Calculated properties

L12 AgAu₃ was studied in r2SCAN meta-GGA, where its total magnetic moment per atom equals 0.00 Bohr magnetons per atom.